Within AFQMC on cohesion (against r2SCAN+rVV10), Rb₂CdGeTe₄ (space group #121) is found to have a ΔE_coh (AFQMC − DFT) of -0.13 eV per atom.